Calculated properties

According to HSE, NiC₂N₂SeS [Cm, no. 8] (remark: doubtful: it includes the strain energy of another functional's geometry) has an excess enthalpy over a mechanical mixture of C2/m NiC₂N₂S₂ and C2/m NiC₂N₂Se₂ of 2.767 meV per atom.